formula & symmetry & system & theory & result \\
\hline
MgHfGa$_6$ & P4/mmm, no. 123 & - & LDA & electronic DOS in a window of about ±0.2 eV centered on the Fermi energy 0.355 states/eV per atom \\
L12 ZrPt$_3$ & - & ε$_{biax}$ = +1.5% in the (001) plane & r2SCAN+rVV10 & electronic DOS in a window of about ±0.2 eV centered on the Fermi energy 0.132 states/eV per atom; strain energy per atom 7.833 meV per atom; average in-plane normal stress (+ tensile, − compressive) 5.050 GPa \\